First-principles data

According to r2SCAN, CuAlTeSe (space group Cc) has an elastic constant C11 of 107 GPa, an elastic constant C12 of 29.7 GPa, an elastic constant C13 of 51.6 GPa, an elastic constant C22 of 107 GPa, an elastic constant C23 of 51.5 GPa and an elastic constant C33 of 88.7 GPa.
At the r2SCAN level, ZnBeS2 (space group I-42d) shows an elastic constant C11 of 135 GPa, an elastic constant C12 of 65.9 GPa, an elastic constant C13 of 65.3 GPa, an elastic constant C33 of 127 GPa, an elastic constant C44 of 65.6 GPa and an elastic constant C66 of 66.3 GPa.
At the r2SCAN level, BaNb2N4 (space group Cc) shows an elastic constant C46 of -1.6 GPa.
According to r2SCAN, magnesium tantalate (space group P321) has an elastic constant C11 of 335 GPa, an elastic constant C12 of 123 GPa, an elastic constant C13 of 154 GPa, an elastic constant C33 of 345 GPa, an elastic constant C44 of 140 GPa and an elastic constant C14 of 2.9 GPa.
According to r2SCAN, Li7SbO6 (space group R3) has an elastic constant C15 of 11.5 GPa.
According to r2SCAN, germanium nitride (space group P31c) has an elastic constant C11 of 322 GPa, an elastic constant C12 of 124 GPa, an elastic constant C13 of 109 GPa, an elastic constant C33 of 347 GPa, an elastic constant C44 of 92.8 GPa and an elastic constant C15 of -11.9 GPa.
At the r2SCAN level, MgBeS2 (space group Cm) shows an elastic constant C44 of 35.4 GPa, an elastic constant C55 of 40.9 GPa, an elastic constant C66 of 25.4 GPa, an elastic constant C15 of 2.4 GPa, an elastic constant C25 of 9.3 GPa and an elastic constant C35 of -13.1 GPa.
At the r2SCAN+U and HSE06 level, Sr3Cr2HfO9 (space group C2) shows an elastic constant C46 of -5.3 GPa.
At the r2SCAN+U and HSE06 level, LaCoIrO6 (space group P312) shows an elastic constant C11 of 246 GPa, an elastic constant C12 of 128 GPa, an elastic constant C13 of 108 GPa, an elastic constant C33 of 190 GPa, an elastic constant C44 of 55.5 GPa and an elastic constant C15 of -22.3 GPa.
At the r2SCAN level, ferroelectric KDP shows an elastic constant C11 of 41.8 GPa, an elastic constant C12 of 29.0 GPa, an elastic constant C13 of 14.7 GPa, an elastic constant C22 of 42.8 GPa, an elastic constant C23 of 14.8 GPa and an elastic constant C33 of 58.1 GPa.
At the r2SCAN+rVV10 and r2SCAN level, Cd2TeSe (space group R3m) shows an elastic constant C11 of 70.5 GPa, an elastic constant C12 of 37.6 GPa, an elastic constant C13 of 34.0 GPa, an elastic constant C33 of 74.9 GPa, an elastic constant C44 of 11.7 GPa and an elastic constant C14 of -5.9 GPa.
According to r2SCAN, Ta2NiRuSn2 (space group I-42d) has an elastic constant C11 of 283 GPa, an elastic constant C12 of 120 GPa, an elastic constant C13 of 118 GPa, an elastic constant C33 of 281 GPa, an elastic constant C44 of 79.6 GPa and an elastic constant C66 of 79.6 GPa.
At the r2SCAN level, ScNiAs (space group F-43m) shows an elastic constant C11 of 222 GPa, an elastic constant C12 of 79.9 GPa and an elastic constant C44 of 78.7 GPa.
According to r2SCAN, CaHf(SO4)3 (space group R3c) has an elastic constant C11 of 101 GPa, an elastic constant C12 of 48.8 GPa, an elastic constant C13 of 74.3 GPa, an elastic constant C33 of 86.8 GPa, an elastic constant C44 of 49.4 GPa and an elastic constant C14 of -19.1 GPa.
At the r2SCAN+rVV10 and r2SCAN level, HgCd2SeS2 (space group Cmc21) shows an elastic constant C11 of 79.9 GPa, an elastic constant C12 of 52.5 GPa, an elastic constant C13 of 45.0 GPa, an elastic constant C22 of 79.5 GPa, an elastic constant C23 of 45.0 GPa and an elastic constant C33 of 91.6 GPa.
According to r2SCAN+U and HSE06, MgMn2Ge4O12 (space group C2) has an elastic constant C46 of -9.5 GPa.